DFT results

formula; space group; case; theory; remark; share of the positron within 2 Å of the missing Ir1 [%]
Ir3Zn5; Cmmm, orthorhombic; vacancy: Ir1; r²SCAN, with the LDA for the positron; may be too large; 91